Computed values

When Nb3VO10 in C2/c is calculated with r²SCAN, the formation enthalpy is -2.8 eV/atom. We ran r²SCAN on BaRhSi in P213 and found that its total magnetic moment per atom is 0.0 μB/atom. We ran r²SCAN on an interstitial H atom in MgZnSiO4 in Imma (remark: in a cell of 28 atoms, may include the filling of a band) and found that its binding energy of a single interstitial H atom is -3.14 eV. When Ba2AgBiTe in P63/mmc is calculated with r2SCAN+rVV10, the formation enthalpy is -1.3 eV/atom.